α-cristobalite SiO2(101) surface with 4.9 single silanol groups per nm², band of the antisymmetric deformation of CH3 bonded to C (2 modes per cell) at the reacting site after the step Hf-O-H* + ZnEt2 → Hf-O-ZnEt* + C2H6 (earlier: HfCl4 binds at O-H and loses Cl as HCl, then H2O replaces the grafted group's Cl with OH, releasing HCl (three times)), 1.6 nm² supercell by DFT (PBEsol) (remark: not checked against measurements; another conformer than in r2SCAN+rVV10; the product may have lower forms) => infrared intensity per cell for polarization perpendicular to the surface 1.8 km/mol
β-Si3N4(0001) with NH2 and NH coverages of 6.0 and 6.0 nm⁻², band of the N-H stretch of NH bonded to two Si (one mode per cell) at the reacting site before the step N-HfCl(NH2)2* + NH3 → N-Hf(NH2)3* + HCl (earlier: HfCl4 binds at N-H and loses Cl as HCl, then NH3 replaces the grafted group's Cl with NH2, releasing HCl (twice)), 1.5 nm² supercell by DFT (PBEsol) (remark: not checked against measurements; rough, from few k-points) => I_IR per cell (in-plane, x + y) 150 km/mol
(2×1) reconstruction of clean Si(001), band of the O-H stretch of OH bonded to Ge (one mode per cell) at the reacting site after the step H2O(g) → OH* + H* (at neighbouring atoms of two dimers in one row (bare Ge and bare Ge)), 2.4 nm² supercell by r2SCAN+rVV10 (remark: not checked against measurements; the product may have lower forms) => infrared intensity per cell for polarization perpendicular to the surface 3.1 km/mol